Calculated properties

When Y on Hf's site next to interstitial H in HfO2 (space group Pca21) (charge -1, spin 1/2, about C1 symmetry, nucleus: O with 4 Hf at 2.10 to 2.27 Å and 1 H at 2.29 Å, 2.29 Å from the atom with the most spin) is calculated with PBEsol on HSE06 geometries (remark: this charge is never the stable one; the electron may be partly the host's own), the ¹⁷O A_iso is -21.4 MHz, the electron–nuclear dipolar coupling constant T for ¹⁷O (A∥ = A_iso + 2T) is -6.08 MHz, the ¹⁷O quadrupolar coupling constant CQ is -1.32 MHz and the N↑ − N↓ in the atom's Voronoi cell is 0.040 electrons.
We ran DD-PBE0 on HSE06 geometries on the Ta_Zr-C_O associate in monoclinic ZrO2 (charge 0, spin 1/2, on the O site with 4 Zr at a mean 2.21 Å, about C1 symmetry, nucleus: O with 4 Zr at 2.15 to 2.27 Å, 2.76 Å from the atom with the most spin) (remark: this charge is never the stable one) and found that its ¹⁷O A_iso is -4.55 MHz, its electron–nuclear dipolar coupling constant T for ¹⁷O (A∥ = A_iso + 2T) is -3.32 MHz, its ¹⁷O quadrupolar coupling constant CQ is -0.73 MHz and its N↑ − N↓ in the atom's Voronoi cell is 0.020 electrons.